{"formula": "AlN(0001), with three F for every four top Al atoms", "case": "Br atom (bonded to Al of the surface; accepting an H bond from F) of reacted HBr (split into Br (on Al) and H (on F)), coverage 1.00 per nm²", "xc": "PBEsol ΔSCF on r²SCAN+rVV10 geometries", "remark": "its lab check passed, but had no case like this; the slab has an unscreened polarization field; the slab's own field lowers the top's lines by roughly 0.55 eV against the substrate's; other products may be lower", "Br 3d5/2 core-level binding energy (CLBE, from the surface's pre-adsorption vacuum level, aligned to one measured peak) [eV]": 75.86}